Computed values

[DFT-r2SCAN] In3GaP2As2 (#115), Pb-on-In substitution (Pb_In) (site 3 of 3), 1 in 12: a = 4.176 Å, c = 23.86 Å, average nearest-neighbor distance at the 4-coordinate dopant site = 2.738 Å, atomic volume change ΔΩ/Ω_0 = 1.546 %
[DFT-r2SCAN] Ra2LuMoO6 (I4/mmm), N substituting for O, 1 in 18: mean density of states in a window of roughly ±0.4 eV centred on E_F = 0.344 states/eV per atom
[HISS] CaCu2Al2 (I4/mmm): mean density of states in a window of roughly ±0.4 eV centred on E_F = 0.371 states/eV per atom
[DFT-r2SCAN] Rh3Ni2 (#139), neutral Rh vacancy (V_Rh) (next to 4 Ni and 8 Rh), 25-atom cell (remark: doubtful: the cells may be in different spin or electronic states, so their differences needn't come from the stated change): mean density of states in a window of roughly ±0.4 eV centred on E_F = 1.620 states/eV per atom
[DFT-r2SCAN] Mg2ZrTiN4 (#10): a = 5.368 Å, lattice constant b = 3.120 Å, c = 5.392 Å
[r²SCAN+rVV10] Ta7Cr6 (R-3m), (10-11) surface, 4.2 Å film: γ_surf = 3.6 J m-2
[HISS] TiBr2 (#12), neutral Br vacancy (V_Br) (site 2 of 2), 36-atom cell: calculated HOMO-LUMO gap = 1.952 eV, total magnetic moment per cell = 5 μB, max. atomic spin moment m_s = 1.532 μB
[DFT-r2SCAN] Zr2TiPdNi3As4 (#6), Rh-on-Pd substitution (Rh_Pd), 1 in 4: a = 6.393 Å, lattice constant b = 3.793 Å, c = 7.294 Å, average nearest-neighbor distance at the 10-coordinate dopant site = 2.739 Å, atomic volume change ΔΩ/Ω_0 = -0.335 %
[DFT-PBEsol] Ti4PdS8 (#119): average volume per atom = 19 Å³/atom
[DFT-PBEsol] Pd5AuInBi (#71): average volume per atom = 17 Å³/atom
[DFT-PBEsol] TiRh2Ge (#139): calculated bandgap energy = 0.0 eV
[DFT-r2SCAN] Ca2Mn3NiAs4 (#115): spin polarisation near the Fermi level = -17.61 %, max. atomic spin moment m_s = 4.080 μB